Calculated properties

* monoclinic protactinium scandium carbide Pa₂Sc₆C₇ in C2/m, Heᵢ: DFT (r2SCAN) binding energy of one added He atom -0.41 eV, volume that one added He atom takes up 4.7 Å³, change of the cell's net moment with one He atom added 4.33 μB
* tetragonal actinium thorium titanium nitride Ac₅Th₃Ti₄N₁₄ in P4mm: DFT (r2SCAN) volume 15.7 Å³ per atom
* orthorhombic barium copper indium sulfide BaCuInS₃ in Cmcm: hybrid DFT (HSE06) calculated band gap 1.44 eV
* trigonal Co₂CuO₄H in P321, no spin: r2SCAN+U energy of formation -1.12 eV per atom
* monoclinic hafnium niobium oxide HfNbO₄ in P2₁/c: DFT (r2SCAN) energy of formation -3.28 eV per atom
* triclinic Ta₅La₄PbCs₃O₂₁ in P1: hybrid DFT (HSE06) calculated least direct gap 4.33 eV
* Mg5PdCd4Si10P20 in I-4: DFT (r2SCAN) volume 20.7 Å³ per atom
* trigonal potassium yttrium zinc phosphide KYZn₄P₄ in P3̄m1: hybrid DFT (HSE06) calculated band gap 0.78 eV
* blue gold (In₂Au), Hᵢ: DFT (r2SCAN) (remark: sensitive to the k-mesh) binding energy of one added H atom -0.99 eV
* monoclinic rubidium indium telluride RbIn₂Te₄ in C2/m: r2SCAN+rVV10 shear modulus 9 GPa, Young's modulus 23 GPa
* orthorhombic potassium lanthanum hafnium sulfide KLaHf₂S₆ in Pmc2₁: r2SCAN+rVV10 net moment 0.00 μB per atom
* Ta2Co3Al in P63/mmc: DFT (r2SCAN) energy of formation -0.25 eV per atom
* rhombohedral TlPF₆ in R3̄: DFT (r2SCAN) electronic permittivity by r2SCAN 2.32
* (001) orthorhombic intermetallic BaLa₃Ga₄ surface in Pmmn: r2SCAN+rVV10 work function 2.27 eV
* (010) orthorhombic intermetallic MnFe₅Al₆ surface in Cmmm: DFT (r2SCAN) work function 4.59 eV
* AgCu2Ga3O6 in P63/mmc: hybrid DFT (HSE06) energy of formation -1.38 eV per atom
* trigonal Ga₃Si₄S₃ in P3m1: hybrid DFT (HSE06) calculated band gap 1.25 eV
* CuAlSi2O6 in C2/c: hybrid DFT (HSE06) calculated least direct gap 3.86 eV
* monoclinic Mg₄Sr₃ON₄ in C2/m: hybrid DFT (HSE06) calculated least direct gap 2.95 eV
* (210) orthorhombic barium gallium selenide Ba₂Ga₂Se₅ surface in Pbca: r2SCAN+rVV10 surface energy 0.58 J/m²
* NiCu4Ge in P-3m1, (01-14) surface, no spin: DFT (r2SCAN) work function 4.83 eV
* Li2Ag8Be5Ge4SiS20 in C2: hybrid DFT (HSE06) net moment 0.00 μB per atom
* triclinic FeSi₂₂O₄₈P in P1: DFT (r2SCAN) energy of formation -2.93 eV per atom
* (110) cubic perovskite BaLiF₃ surface: DFT (r2SCAN) surface energy 0.66 J/m²
* orthorhombic MoWSeS₃ in Pnma: DFT (r2SCAN) volume 19.8 Å³ per atom
* (130) monoclinic cesium molybdenum rhenium oxide CsMoReO₇ surface in Cc: r2SCAN+U+rVV10 (remark: perhaps lowered by a distortion) surface energy 0.45 J/m²
* trigonal yttrium nickel antimonide Y₃NiSb₃ in P3m1: DFT (r2SCAN) net moment 0.00 μB per atom
* monoclinic potassium chromium oxide K₂Cr₄O₁₃ in P2₁/c: DFT (r2SCAN) energy of formation -1.87 eV per atom
* orthorhombic lithium iron oxide LiFeO₂ in Pnma: r2SCAN+U net moment 0.00 μB per atom
* monoclinic Mg₃Li₂Ge₂Se₈ in P2₁: DFT (r2SCAN) volume 25.6 Å³ per atom
* trigonal SrGe₄O₉ in P321, Cr_Ge: the study of a defect (r2SCAN, against HSE06's band edges) defect's formation energy in mid-gap, under the growth that favours it 0.62 eV
* tetragonal KScC₂O₆ in I4̄2d: DFT (r2SCAN) net moment 0.00 μB per atom